short-circuited TiN(111)/ZrO2(001)/TiN(111) capacitor with a polar Pca2_1 film and Ti-terminated electrodes, 8 cation planes thick, rock-salt TiN strained to fit the film, abrupt single-domain model, polarization counted from cubic fluorite, with 1/2 F added for each outermost cation at its top interface, polarized away from the top interface; PBEsol on r2SCAN+rVV10 geometries (remark: not checked against measurements; includes any change in the interface's reconstruction); energy change from the stoichiometric interface (relative to F2 at 0 K, uncorrected) -4.39 eV per F added
Ti (P63/mmc), free-standing 0.78 nm diameter [10-10] nanowire, 14 atoms per repeat; RPBE on rescaled r2SCAN geometries (remark: this method missed its lab check on elements' work functions; partly reconstructed from the ideal cut); electron work function 3.51 eV
AlIr (Pm-3m), Ag diffusion by exchange with a vacancy, substitutional on the Ir site, paired with V_Ir; optB86b-vdW on r2SCAN geometries (remark: not checked against measurements); solute–vacancy binding enthalpy at 0 K (positive when the pair is bound) -0.04 eV
non-crystalline In-Ga oxide of metal composition In:Ga = 2:1, O atom (bonded to 4 In at 2.08 to 2.22 Å), pristine, quenched model 6; DFT (r2SCAN) (remark: such values missed their lab check; a learned potential made the glass; the sign means little, as η is near 1); nuclear quadrupole coupling constant C_Q of ¹⁷O -1.80 MHz; quadrupole asymmetry parameter η 0.96
SiMe3Cl adsorbed on AlN(10-10), with one F on each top Al and one H on each top N, coverage 1.08 per nm², intact; r2SCAN+rVV10 (remark: not checked against measurements); electronic adsorption energy ΔE_ads, exothermic negative -0.60 eV
O vacancy near the interface of SiO2 on both polar faces of 4H-SiC, 3.5 Å into the amorphous SiO2 from interface 1, the Si face, (0001), of 4H-SiC against SiO2, total charge +1, reaction: Si-H-Si → Si-Si + H on a nearby anion; r2SCAN + transition-state theory with a kT/h prefactor (remark: one path at one site in one model; the products have a lower arrangement; not checked against measurements); log10(k_reverse [s⁻¹]) at 125 °C, incl. ZPE -4.3; log10(k_reverse [s⁻¹]) at 400 °C, incl. ZPE 3.0
perovskite BaZrO3 with 1 La for Ba and 1 Na for Ba in 8 formula units, lowest arrangement found, stress-free, space group P-4m2, pseudocubic axes a ≤ b ≤ c, single domain at 0 K and fixed strain; DFT-LDA (remark: the same calculation in r2SCAN+rVV10 missed its lab check); mean static relative permittivity 46.5; static dielectric tensor component ε_aa 45.5; static κ along the b axis 45.5; static permittivity ε_c 48.4
wurtzite GaN alloyed with Be and Si at 25% and 25% of the cation sites, respectively, zero stress, single Ga24Be12Si12N48 SQS, homogeneous polarization switching via the nonpolar h-BN-like phase; DFT (PBEsol) (remark: not checked against measurements); polarisation switching barrier 456.9 meV per formula unit; energy of the switched state relative to the initial state, with the dopant sites unchanged 0.9 meV per formula unit; P_s = ΔP/2 along the c axis 146.8 μC/cm²
COOH adsorbed on Rh(211) precovered with 1.7 (Cp) per nm², 1.78 nm² cell; optB88-vdW//rev-vdW-DF2 (remark: the same calculation in rev-vdW-DF2 missed its lab check on clean surfaces; the search may have missed a lower arrangement of the layer; the clean surface's cell may differ in width); E_ads − E_ads(clean surface), positive if weaker -0.11 eV
RuH2(PF3)4 adsorbed on Al/Ru-terminated RuAl(110); detailed balance with unit sticking on rev-vdW-DF2 (remark: this method missed its lab check on binding energies; a pose with a barely broken bond is lower; some starts fell apart, so it may be short-lived); log₁₀ of the desorption rate coefficient in s⁻¹ at 200 °C 5.7; log₁₀ of the desorption rate coefficient in s⁻¹ at 300 °C 7.9; log₁₀ of the desorption rate coefficient in s⁻¹ at 400 °C 9.4
monoclinic HfO2, S incorporated on the O sublattice paired with La incorporated on the Hf sublattice, lowest-energy configuration for each charge state; DFT (r2SCAN) (remark: not checked against measurements); algebraically smallest eigenvalue of P_ij, the elastic dipole tensor, in the +1 charge state with E_F at the valence-band edge (positive if the crystal expands) 15.4 eV; median eigenvalue of P_ij for q = +1 and E_F = E_v (positive = lattice expansion) 32.0 eV; most positive principal value of the elastic dipole tensor for charge state +1, Fermi level pinned at the VBM (positive for an expansive defect) 37.1 eV
amorphous mixed oxide of indium, gallium and zinc in the atomic proportions 2:3:1, pristine, quenched model 5; HSE06 ΔSCF on r2SCAN geometries (remark: such values missed their lab check; a learned potential made the glass); shift in the average binding-energy separation (O 1s minus In 3d) with respect to crystalline In2O3 0.25 eV; shift in mean XPS binding energy difference (O 1s − Ga 2p), referenced to crystalline β-phase Ga2O3 -0.26 eV; shift in the average binding-energy separation (O 1s minus Zn 2p) with respect to crystalline ZnO -0.27 eV